When Zr2TiCo3Cu6 (space group Fmmm) (+0.8% biaxial strain in the (001) plane) is calculated with PET-OMat-S (machine-learned potential), the energy relative to the unstrained cell is 1.130 meV/atom and the mean in-plane stress, positive in tension is 1.720 GPa.
When tetragonal TiRh (+4.5% shear strain between [100] and [001]) is calculated with MACE-MPA-0 (machine-learned potential), the energy relative to the unstrained cell is 4.570 meV/atom and the shear stress is 2.208 GPa.
When In5N2As2Sb (space group R3m) (+2% uniaxial strain along [0001], other dimensions held) is calculated with DFT (r2SCAN), the energy relative to the unstrained cell is 3.903 meV/atom and the uniaxial stress, positive in tension is 2.712 GPa.
When Ag3AsO4 (space group R3c) (+0.5% uniaxial strain along [11-20]) is calculated with DFT (PBEsol), the energy relative to the unstrained cell is 0.015 meV/atom and the uniaxial stress, positive in tension is 0.142 GPa.
When La2AgAs2O (space group C2/m) (+0.8% uniaxial strain along [001]) is calculated with MACE-MPA-0+D3(BJ) (machine-learned potential), the energy relative to the unstrained cell is 0.277 meV/atom and the uniaxial stress, positive in tension is 0.520 GPa.
When Fe4CoPd2Ni (space group I4/mmm) (-1.2% biaxial strain in the (001) plane) is calculated with EAM (force field), the energy relative to the unstrained cell is 1.439 meV/atom and the mean in-plane stress, positive in tension is -1.601 GPa.
When Li2AuSb (space group F-43m) (+0.75% uniaxial strain along [110]) is calculated with SevenNet-l3i5 (machine-learned potential), the energy relative to the unstrained cell is 0.042 meV/atom and the uniaxial stress, positive in tension is 0.099 GPa.
We ran DFT-LDA on rock-salt YN (space group Fm-3m) (+1.5% uniaxial strain along [001], other dimensions held) and found that its energy relative to the unstrained cell is 3.462 meV/atom and its uniaxial stress, positive in tension is 5.137 GPa.
When Ni3Si (space group Pm-3m) (+2.4% shear strain between [110] and [001]) is calculated with PET-OMAD-S (machine-learned potential), the energy relative to the unstrained cell is 2.488 meV/atom and the shear stress is 3.164 GPa.
When ordered BaAg2In1.5Ga0.5 (space group P-4m2) (+1% uniaxial strain along [110], other dimensions held) is calculated with MACE-MPA-0 (machine-learned potential), the energy relative to the unstrained cell is 0.386 meV/atom and the uniaxial stress, positive in tension is 0.446 GPa.
When AgGaS2 (space group P3m1) (+3% uniaxial strain along [11-20], other dimensions held) is calculated with DFT-LDA, the energy relative to the unstrained cell is 5.621 meV/atom and the uniaxial stress, positive in tension is 3.145 GPa.
We ran PBEsol+D3(BJ) on Ag (+1.5% biaxial strain in the (111) plane) (remark: doubtful: the k-mesh, or the interpolation on it, may be too coarse) and found that its energy relative to the unstrained cell is 5.027 meV/atom and its mean in-plane stress, positive in tension is 3.416 GPa.
When NaLaTi2O6 (space group P4/mmm) (+1.6% uniaxial strain along [110], other dimensions held) is calculated with DFT (PBEsol), the energy relative to the unstrained cell is 2.862 meV/atom and the uniaxial stress, positive in tension is 4.971 GPa.
We ran DFT (PBEsol) on Al3BNP3 (space group Cm) (+2% biaxial strain in the (010) plane, other dimensions held) and found that its energy relative to the unstrained cell is 9.874 meV/atom and its mean in-plane stress, positive in tension is 5.029 GPa.
When In3AuAl3Ge2 (space group P-62m) (+2.4% biaxial strain in the (10-10) plane, other dimensions held) is calculated with hybrid DFT (HSE06) (remark: doubtful), the energy relative to the unstrained cell is 10.64 meV/atom.
When chalcopyrite ZnSnAs2 (space group I-42d) (+1.5% biaxial strain in the (001) plane, other dimensions held) is calculated with DFT (r2SCAN), the energy relative to the unstrained cell is 4.647 meV/atom and the mean in-plane stress, positive in tension is 1.968 GPa.